At the r²SCAN level, BaSr2LaIn4 [#166] shows an abs. cross section per particle volume (small sphere in water, 400–700 nm) of 25 μm²/μm³ and an abs. cross section per particle volume (small sphere in water, 700–1350 nm) of 6.4 μm²/μm³. According to r²SCAN, beta-HgB4O7 has a B/G of 1.61, a speed of longitudinal sound waves of 6.60 km s⁻¹, a sound velocity v_T (shear mode) of 3.85 km s⁻¹, a Debye velocity of 4.27 km s⁻¹, a Debye temperature of 630 K and a minimum lattice thermal conductivity κ_min of 2.0 W/(m·K). At the r²SCAN level, AgMnPtO6 [C2/c] shows a ρλ figure of merit along the worst transport axis of 45.7 ×10⁻¹⁶ Ω m². According to r²SCAN, Ru2WSi [#123] has a shortest Ru–Si distance of 2.48 angstrom and a shortest Ru–W distance of 2.75 angstrom. According to r²SCAN, La3Zn2Al4 [C2/m] has a bulk modulus K of 60 GPa. According to r²SCAN, Sc2RuSn2 [#12] has an unscreened Drude ħω_p of 2.78 eV, a lowest unscreened intraband plasma energy over electric-field directions of 1.91 eV, an energy of the lowest plasmon mode of 14.99 eV, an α_s (opaque sample) of 47 %, a visible light transmittance of a 10 nm film of 25 % and a bandwidth of hyperbolic dispersion of 0.00 eV. At the r²SCAN level, Ni2PdSe2 [#139] shows a Ni 3d projected DOS at the Fermi level (states/eV per Ni atom) of 0.71, a Pd 4d projected DOS at the Fermi level (states/eV per Pd atom) of 0.44 and a Se 4p projected DOS at the Fermi level (states/eV per Se atom) of 0.39. According to r²SCAN, In3Ga11 [Immm] has an In 5s projected DOS at the Fermi level (states/eV per In atom) of 0.16, an In 5p projected DOS at the Fermi level (states/eV per In atom) of 0.24, a Ga 4s projected DOS at the Fermi level (states/eV per Ga atom) of 0.094 and a Ga 4p projected DOS at the Fermi level (states/eV per Ga atom) of 0.28. According to r2SCAN+rVV10, Ba2ZnSb2 [#36] has an electron density-of-states effective mass of 0.43 mₑ, an effective density of states in the conduction band at 300 K of 7.2e+18 cm⁻³, a gap to the next-higher conduction band of 0.59 eV, a hole effective mass m_p* of 0.34 mₑ, a valence-band density-of-states effective mass of 0.40 mₑ and an effective density of states at the valence band edge at 300 K of 6.4e+18 cm⁻³. According to r2SCAN+U+rVV10, Mn(SO4)2 [#12] has an elastic constant C44 of 10.1 GPa, an elastic constant C55 of 20.2 GPa, an elastic constant C66 of 9.3 GPa, an elastic constant C15 of -4.5 GPa, an elastic constant C25 of -1.8 GPa and an elastic constant C35 of -15.2 GPa. At the r²SCAN level, NaAg2InF6 [#14] shows an average electron effective mass of 0.50 mₑ. At the r²SCAN level, Ra2La2MgTi3O12 [R-3m] shows an ab-plane effective electron mass of 1.3 mₑ and an electron m* (∥ c) of 1.7 mₑ. According to r2SCAN+rVV10, C14H6CoKN2O8 [I41/a] has a shortest C–H distance of 1.08 angstrom, a shortest C–O distance of 1.23 angstrom, a shortest C–N distance of 1.33 angstrom, a shortest Co–N distance of 1.83 angstrom and a shortest K–O distance of 2.65 angstrom. According to r2SCAN+rVV10, Rb3CeSm3Se8 [#166] has a m_h* (ab plane) of 0.75 mₑ and a hole mass parallel to the c-axis of 7.8 mₑ. At the r2SCAN+U level, Ag2CuFeO4 [#10] shows an average electron effective mass of 1.80 mₑ. At the r²SCAN level, LaThTaN4 [#107] shows an average Bader volume per La atom of 19.0 Å3, an average Bader volume per Th atom of 18.9 Å3, an average Bader volume per Ta atom of 9.3 Å3 and an average Bader volume per N atom of 13.9 Å3. At the r²SCAN level, VCoNi2 [Amm2] shows a V_zz(Co) of 3.15 ×10²¹ V/m², a Co quadrupolar asymmetry parameter η_Q of 0.47, an absolute value of the nuclear quadrupole coupling constant of cobalt of 32.0 MHz and a frequency of the uppermost Co NQR line of 6.69 MHz. According to HSE, CrCoSi [#62] has a calculated bandgap of 0.56 eV. According to r²SCAN, PrRuSi2 [P21/m] has a ρλ figure of merit along the worst transport axis of 28.9 ×10⁻¹⁶ Ω m². At the r2SCAN+rVV10 level, C7H12INO [#2] shows an effective mass of electrons at an angle of 8° to [1−10] of 3.3 mₑ, a m_e* (23° from [100]) of 14 mₑ and an electron effective mass at 11° from the normal to the ab plane of 27 mₑ. According to r²SCAN, CaAu9Bi2 [#166] has an atomic volume of 21.1 Å3/atom. According to r²SCAN, Ni5Pt7 [C2] has a logarithmic volume derivative of the magnetic moment of 0.52 and an inverse volume compressibility of 224 GPa. At the r2SCAN+U level, Mg3Fe4V6O24 [#2] shows an energy separation to the next valence band of the same spin of 0.03 eV. At the r²SCAN level, KNaGeO3 [#33] shows an elastic constant C11 of 70.5 GPa, an elastic constant C12 of 35.4 GPa, an elastic constant C13 of 34.3 GPa, an elastic constant C22 of 114 GPa, an elastic constant C23 of 30.9 GPa and an elastic constant C33 of 75.7 GPa.